Calculated properties

Q: What does r2SCAN give for LaTiSi3 (P63/mmc, No. 194)?
A: The E_form is -0.72 eV/atom.

Task: estimate the r2SCAN result for Ba2CuSbF2 (P63/mmc, No. 194).
Answer: E_form -2.47 eV/atom

Task: estimate the r2SCAN+rVV10 result for shandite-type Pd3Tl2S2.
Answer: E_form -0.42 eV/atom

Task: estimate the LDA result for CsAgPb3 (I-4m2, No. 119).
Answer: E_form 0.00 eV/atom

Q: What does r2SCAN+rVV10 give for CsTh2S6 (Immm, No. 71)?
A: The E_form is -1.82 eV/atom.

Q: What does r2SCAN give for BaN (C2/m, No. 12)?
A: The E_form is -0.59 eV/atom.

Task: estimate the r2SCAN+rVV10 result for BaHgSiTe4 (I-4, No. 82).
Answer: E_form -0.71 eV/atom

Task: estimate the r2SCAN+rVV10 result for H3BO3 (R-3, No. 148).
Answer: E_form -1.63 eV/atom
Measurements on H3BO3 (triclinic, P-1) find a formation enthalpy of -1094.3 kJ/mol (298 K).